Calculated properties

Sc2ZrCo3 (P4/mmm) / MACE-MPA-0 (machine-learned potential) / atomic volume: 15.7 Å^3/atom